Computed values

Task: estimate the r2SCAN+rVV10 result for a free-standing (111) film of 6 cation layers cut from polar orthorhombic (Pca21) HfO2 (polar axis c, with 1 × (OH⁻ added on the positive face and H⁺ added on the negative face), doped with 2 Y for Hf and 1 O vacancy per 45 Å² cell, dopants in the outermost cation layer at the polarization's negative face) (remark: not checked against measurements; includes a lasting rearrangement of the host).
Answer: solution energy (taking up bixbyite Y2O3 and giving off monoclinic HfO2) -0.514 eV per Y

Q: What does r2SCAN on r2SCAN+rVV10 geometries give for a freestanding Hf0.5Zr0.5O2 membrane with (-111) faces and 6 cation layers, derived from the monoclinic P21/c polymorph (Hf and Zr in alternate planes, with 2 H2O taken up on each face, doped with 2 Y for Hf and 1 O vacancy per 44 Å² cell, dopants in the middle layers) (remark: not checked against measurements)?
A: The solution energy (taking up bixbyite Y2O3 and giving off monoclinic HfO2) is 0.724 eV per Y.